| formula | space group | theory | ΔH_f [eV atom⁻¹] | experimental value |
|---|---|---|---|---|
| Tl₂O (thallium(I) oxide) | P3̄m1 | HSE06+D3 | -0.48 | Tl2O (R-3m): formation enthalpy = -178.7 kJ/mol (298 K) |
| La₅Ir₃ | I4̄ | r2SCAN meta-GGA | -0.73 | - |